Simulation summary

## Li2MnH4 (space group Cmmm)
r2SCAN results
compression modulus: 31 GPa

## Ba4P2O (space group No. 139)
r2SCAN results
compression modulus: 45 GPa

## Ta2Cr2C3 (space group No. 12)
r2SCAN results
compression modulus: 221 GPa

## SnV3O9 (space group No. 9)
r²SCAN+U results
compression modulus: 40 GPa

## Ca3CdO4 (space group Cmmm)
r2SCAN results
compression modulus: 123 GPa

## Ni3(O2)4 (space group No. 148)
r2SCAN results
compression modulus: 145 GPa

## Sc2SbO (space group Pmmn)
r2SCAN results
compression modulus: 103 GPa

## HfNi2Al5 (space group I4/mmm)
r2SCAN results
compression modulus: 135 GPa

## 3C-GaP
r2SCAN results
compression modulus: 88 GPa
experiment: bulk modulus 89.3 GPa

## FeGa2O4 (space group Imma)
r²SCAN+U results
compression modulus: 201 GPa

## La4AsTe3 (space group No. 65)
r²SCAN+rVV10 results
compression modulus: 62 GPa

## NaSbTe2 (space group No. 166)
r2SCAN results
compression modulus: 31 GPa

## GeSiON2 (space group No. 8)
r2SCAN results
compression modulus: 118 GPa

## BaZn(CO3)F2 (space group P63/m)
r2SCAN results
compression modulus: 70 GPa

## TiS2 (space group P-3m1)
r2SCAN results
compression modulus: 31 GPa
experiment: bulk modulus 45.9 GPa

## ZnAl2GeN4 (space group No. 121)
r²SCAN+rVV10 results
compression modulus: 203 GPa

## GeAsSe (space group No. 12)
r²SCAN+rVV10 results
compression modulus: 27 GPa

## Zr4Co2In4Pb (space group No. 10)
r2SCAN results
compression modulus: 97 GPa

## chalcopyrite CuGaSe2 (space group I-42d)
r²SCAN+rVV10 results
compression modulus: 73 GPa
experiment: bulk modulus 71 GPa (chalcopyrite)

## orthorhombic Fe3B
r2SCAN results
compression modulus: 210 GPa

## Ti4GeSb2 (space group No. 140)
r2SCAN results
compression modulus: 91 GPa

## (SOF3)(PF6) (space group No. 62)
r²SCAN+rVV10 results
compression modulus: 20 GPa

## Ag2HgSiSeS3 (space group No. 8)
r2SCAN results
compression modulus: 54 GPa

## SrCaCl2F2 (space group No. 129)
r²SCAN+rVV10 results
compression modulus: 61 GPa

## Sr2Ge2Se5 (space group No. 14)
r²SCAN+rVV10 results
compression modulus: 37 GPa

## V3B2 (space group No. 127)
r2SCAN results
compression modulus: 270 GPa

## Al2TiN3 (space group P-3m1)
r2SCAN results
compression modulus: 279 GPa

## ZnRu2O6 (space group No. 150)
r2SCAN results
compression modulus: 226 GPa

## Mg14AlBi (space group P-6m2)
LDA results
compression modulus: 43 GPa

## Li4Fe7O12 (space group P21)
r²SCAN+U results
compression modulus: 141 GPa

## Ti2Mn4Al3 (space group No. 164)
r2SCAN results
compression modulus: 91 GPa

## Ga4SnS7 (space group No. 31)
r2SCAN results
compression modulus: 24 GPa